Computed values

With LAK, we obtain for Ti on the Sc site (Ti_Sc) in In3ScO6 [R3] (substituted fraction x = 1/4) a theoretical largest eigenvalue gap in the neighborhood of the Fermi level of 2.921 eV and a theoretical HOMO-LUMO energy gap ΔE_HL of 0.000 eV.

Calculations on YMoSe3 [P3m1] with PBE+D3(BJ) yield a mean atomic volume of 25.6 Å³ per atom.

Calculations on a (11-20)-oriented ordered Ta0.5Nb0.5N surface [P-6m2] (7.4 Å thin film) with PBEsol yield a surface energy per unit area of 2.91 J/m^2.

With vdW-DF-cx, we obtain for a (110)-oriented BN surface [F-43m] (12.7 Å thin film) an IP of 6.79 eV.

Calculations on Mo3WZrHf [R3m] with PBEsol yield a lattice constant a of 5.307 angstrom and a lattice constant c of 13.10 angstrom.

Calculations on the (001) surface of rock-salt TiN [Fm-3m] (8.4 Å film) with PBE (remark: doubtful: it includes the strain energy of another functional's geometry) yield a surface energy per unit area of 1.23 J/m^2.

Calculations on a neutral vacant Sn site (Va_Sn) in ordered Sn0.5Si0.5O2 [Cmmm] (24-atom cell, chemical potentials of the pure elements) with r²SCAN+D3(BJ) (remark: doubtful: it includes the strain energy of another functional's geometry) yield an E_form of 10.35 eV.

Calculations on In on the Si site (In_Si) (site 2 of 2) in NiPdSi2 [Pmn21] (substituted fraction x = 1/16) with PBE yield a substitution energy of 0.72 eV.